Calculated properties

When the Ge_La–Y_La complex in hexagonal La2O3 in P-3m1, no. 164 (charge 0, spin 1/2, about Cs symmetry, nucleus: O with 1 Ge at 1.93 Å and 3 La at 2.51 to 2.53 Å, 1.93 Å from the atom with the most spin, mean of 2 alike) is calculated with hybrid DFT (HSE06) (remark: this charge is never the stable one), the ¹⁷O principal hyperfine coupling constant (smallest in magnitude) is -81.4 MHz, the oxygen-17 hyperfine interaction tensor eigenvalue with the middle absolute value is -81.9 MHz, the principal component of A(¹⁷O) with the largest absolute value is -141 MHz and the core spin-polarisation contribution to A_iso(¹⁷O) is 15.5 MHz.
When the reaction NiCp2* → Ni(cyclo[CCHCHCHCH])(Cp)* + H* on Ni/Si-terminated NiSi(111) precovered with 3.9 I per nm² (supercell area of 1.54 nm²) is calculated with optB88-vdW//rev-vdW-DF2 (remark: the same calculation in rev-vdW-DF2 missed its lab check on clean surfaces' barriers; any barrier to entering the layer is left out), the ETS relative to the gas-phase reactant is -0.53 eV.
When the surface reaction CH3CH2I(ads) → C2H5(ads) + I(ads) on Cp-covered Ru(0001) (1.9 Cp nm⁻²) (supercell area of 1.59 nm²) is calculated with RPBE//rev-vdW-DF2 (remark: any barrier to entering the layer is left out; further bonds break past the saddle), the ETS relative to the gas-phase reactant is 0.05 eV.
When the reaction SnCl3* → SnCl2* + Cl* (decomposition of an adsorbed fragment; the group's Cl moves to a surface Si atom that is three or more bonds from its site, and its Sn atom bonds to a surface Si atom that is three or more bonds from its site) at the two atoms of one dimer (Si-SnCl3 and Si-Cl) on (001)-(2×1) surface of Si, clean away from the reaction site (2.36 nm² supercell) is calculated with HSE06-D3(BJ)//r2SCAN+rVV10 (remark: r2SCAN+rVV10 missed its lab check on barriers; a higher saddle may lie on the way; may be too high, as neighbouring dimers tilt alike at a saddle; the saddle covers only a later part of the step; the surface rearranged as it relaxed), the activation energy from the start of the reaction path is 0.11 eV and the energetic span of the reaction path (largest rise from any state to a later one) is 0.20 eV.